Simulation summary

Formula, Space group, Method, Result
In2Zn2F7, C2/m, r2SCAN, heat of formation -2.33 eV atom⁻¹
MoNpRbO6, C2/m, r2SCAN, volume magnetization μ0M 0.15 T; spin polarization of the density of states at the Fermi level 79 %
Zr3Nb2Ga3, P63/mcm, r2SCAN, N_4d(EF) of Zr in states/(eV·Zr atom) 0.44; N_4d(EF) of Nb in states/(eV·Nb atom) 0.65; N_4s(EF) of Ga in states/(eV·Ga atom) 0.012; N_4p(EF) of Ga in states/(eV·Ga atom) 0.27
Y3Cu2Zn7, R-3m, r2SCAN, modulus of rigidity (G) 41.1 GPa; Young's modulus E 107 GPa; Poisson ratio 0.29; theoretical density 6.82 g/cm³; inverse volume compressibility 86.5 GPa; universal anisotropy index (5G_V/GR + KV/KR − 6) 0.09
FeSi-type rhenium monosilicide, -, r2SCAN, 11 component of the elastic stiffness tensor in Voigt notation 330 GPa; 12 component of the elastic stiffness tensor in Voigt notation 234 GPa; 44 component of the elastic stiffness tensor in Voigt notation 161 GPa
Ge2AsTe3, Immm, r2SCAN+rVV10, modulus of rigidity (G) 22.4 GPa; Young's modulus E 59.6 GPa; Poisson ratio 0.33; theoretical density 6.52 g/cm³; inverse volume compressibility 59.7 GPa; universal anisotropy index (5G_V/GR + KV/KR − 6) 3.7
CaTiO3, P4mm, r2SCAN, density of states effective mass for electrons 1.3 m_e; conduction-band effective DOS at 300 K 3.6e+19 cm^-3; energy offset of the second conduction band from the first 0.91 eV; effective mass of holes 1.5 m_e; hole DOS effective mass 3.0 m_e; valence band effective density of states Nv at 300 K 1.3e+20 cm^-3
ZrCuKCl6, P-31c, r2SCAN+rVV10 shifted to the HSE06 gap, long-wavelength refractive index 1.83; ion-clamped dielectric constant 3.34; refractive index at a wavelength of 589 nm 1.93; long-wavelength birefringence 0.102; birefringence value (Δn) at λ = 589 nm 0.200; energy at which direct absorption first reaches 1 per micrometre 2.64 eV
Pr2LiRbS4, Cmcm, r2SCAN+rVV10 shifted to the HSE06 gap, long-wavelength refractive index 2.24; ion-clamped dielectric constant 5.03; refractive index at a wavelength of 589 nm 2.37; long-wavelength birefringence 0.052; birefringence value (Δn) at λ = 589 nm 0.071; energy at which direct absorption first reaches 1 per micrometre 3.04 eV
WTa2Si6, C222, r2SCAN, heat of formation -0.38 eV atom⁻¹
AlPtRuSc, Pmmm, r2SCAN, first-neighbor distance r(Pt–Al) 2.69 Å; first-neighbor distance r(Sc–Ru) 2.69 Å
PtScGe, P-62m, r2SCAN, first-neighbor distance r(Pt–Ge) 2.60 Å; first-neighbor distance r(Sc–Pt) 2.78 Å
CrRh2O6, P-31m, r2SCAN, real part ε1 of the complex permittivity for 633 nm light 6.6; imaginary part of the relative permittivity at 633 nm 5.0
CrW3B3, Cmcm, r2SCAN, real part ε1 of the complex permittivity for 633 nm light -6.2; imaginary part of the relative permittivity at 633 nm 20
In2Cu5Mg, P4/mmm, r2SCAN, plasma frequency 7.94 eV; rms band velocity at the Fermi level 12.3 ×10⁵ m/s; figure of merit ρ0λ 9.76 ×10⁻¹⁶ Ω m²; minimum plasma frequency 7.52 eV; ħω_p (max) 8.14 eV; ρλ product along the best axis 9.31 ×10⁻¹⁶ Ω m²
Ir4BaAs12, Im-3, r2SCAN, heat of formation -0.54 eV atom⁻¹
CdLi4, C2/m, r2SCAN, "4d-projected electron count per Cd site in the occupied bands 10; cadmium 4d band centre (filled states only, Fermi level at zero) -8.89 eV"
Ni3VSb2P6O24, R3, r2SCAN+U, density of states effective mass for electrons 2.8 m_e; conduction-band effective DOS at 300 K 1.2e+20 cm^-3; energy distance to the next-lowest conduction band with the same spin orientation 0.67 eV; effective mass of holes 32 m_e; hole DOS effective mass 13 m_e; valence band effective density of states Nv at 300 K 1.2e+21 cm^-3
SrY2Au2, P4/mbm, r2SCAN, interband part of Im ε(ω) at a photon energy of 0.5 eV 77; interband part of Im ε(ω) at a photon energy of 0.75 eV 41; interband part of Im ε(ω) at a photon energy of 1 eV 33; interband part of Im ε(ω) at a photon energy of 1.25 eV 29; interband part of Im ε(ω) at a photon energy of 1.5 eV 21; interband part of Im ε(ω) at a photon energy of 2 eV 11
Cs2NaTlAs2, Ibam, r2SCAN+rVV10, atomic volume 33.5 Å³/atom
Pt2ZrHfLa2, Ibam, r2SCAN, mean Bader atomic volume of lanthanum 26.3 Å3; mean Bader atomic volume of hafnium 15.6 Å3; mean Bader atomic volume of zirconium 15.6 Å3; mean Bader atomic volume of platinum 35.1 Å3
Au14ZnGa, Cmmm, r2SCAN, electric field gradient Vzz at Zn -0.61 ×10²¹ V/m²; asymmetry parameter η of the Zn EFG tensor 0.45; magnitude of e²qQ/h at the Zn site 1.80 MHz; maximum zinc nuclear quadrupole resonance (NQR) frequency 0.521 MHz; electric field gradient Vzz at Ga 0.88 ×10²¹ V/m²; asymmetry parameter η of the Ga EFG tensor 0.04
Tl3Fe2I8, P1, r2SCAN+U+rVV10, Weiss temperature -31 K
Rh2Zn3Sn2, P63/mmc, r2SCAN, optical reflectivity R at 450 nm 47 %; optical reflectivity R at 550 nm 46 %; optical reflectivity R at 633 nm 44 %; optical reflectivity R at 650 nm 44 %
Ca5AsN5, Pbcm, HSE06, computed minimum direct energy gap 2.88 eV; computed Eg (with SOC) 2.88 eV
trinickel silicide, I4/mmm, r2SCAN, free-carrier plasma energy without interband screening 5.33 eV; lowest principal unscreened plasma frequency 4.39 eV; energy of the lowest plasmon mode 19.64 eV; −Re(ε)/Im(ε) at a wavelength of 633 nm 0.48; solar energy absorption of an opaque layer 36 %; VLT (10 nm film) 26 %
Al2ZnZr3, P4/mmm, r2SCAN, mean Bader atomic volume of zirconium 17.4 Å3; mean Bader atomic volume of zinc 19.7 Å3; mean Bader atomic volume of aluminum 20.8 Å3
Ga2Y, Imma, r2SCAN, "4d-projected electron count per Y site in the occupied bands 2.1; yttrium 4d band centre (filled states only, Fermi level at zero) -2.11 eV; 4s-projected electron count per Ga site in the occupied bands 1.0; gallium 4s band centre (filled states only, Fermi level at zero) -6.79 eV; 4p-projected electron count per Ga site in the occupied bands 2.2; gallium 4p band centre (filled states only, Fermi level at zero) -3.08 eV"
Na4La2Br9, P-3c1, r2SCAN+rVV10, energy above hull (E_hull) 59 meV per atom; E_coh 3.69 eV atom⁻¹; theoretical density 3.80 g/cm³
Sr3Mn2ScO9, P-3m1, HSE06, computed band-gap energy 0.00 eV
Co2MnHf, P4/mmm, r2SCAN, compression modulus 166 GPa
UFrBr6, R-3m, HSE06, computed minimum direct energy gap 2.77 eV